First-principles data

Crystal & Case & Functional & Remark & Result \\
\hline
bare TaN(100), cubic phase, distorted & reaction butanal → C4H7O* + H* (by C-H scission, on the surface's metal atoms), 1.54 nm² cell & rev-vdW-DF2//r2SCAN+rVV10 & not checked against measurements; a structure isn't fully relaxed; its electronic state is in doubt; the ideal slab's distortion is peculiar to this cell & final-state energy with products adsorbed, relative to reactants at infinite separation -1.95 eV \\
bare Cu(111) & reaction Hf(MeCp)2Me2 → Hf(MeCp)2Me* + Me* (Hf(MeCp)2Me2 = dimethylbis(methylcyclopentadienyl)hafnium), 1.48 nm² cell & r2SCAN+rVV10 & not checked against measurements & final-state energy with products adsorbed, relative to reactants at infinite separation -1.13 eV \\
clean TiN(100) & reaction Ru(EtCp)2 → C14H17Ru* + H* (by C-H scission, on the surface's metal atoms; Ru(EtCp)2 = bis(ethylcyclopentadienyl)ruthenium) at a full inhibitor layer of 2,2,6,6-tetramethyl-3,5-heptanedione (enol) (bound by Hthd → C11H19O2* + ½ H2; 1.7 per nm²), less one molecule per cell,, 1.78 nm² cell & r2SCAN+rVV10 & not checked against measurements; other bonds change too & final-state energy with products adsorbed, relative to reactants at infinite separation -0.28 eV \\
non-crystalline Al$_2$O$_3$ with 7.2 surface OH groups per square nanometer & reaction O-H* + MoO2Cl2 → O-MoO2Cl* + HCl at a full inhibitor layer of (dimethylamino)dimethyl(octyl)silane (bound by SiMe2(nOct)(NMe2) + H* → SiC10H23* + C2H7N; 2.7 per nm²), 1.11 nm² cell & ωB97M-V//r2SCAN+rVV10 & not checked against measurements; one patch of a glass that a learned potential made; the slab has a lower form & ΔE$_{rxn}$ (separated reactants → separated products) -0.05 eV \\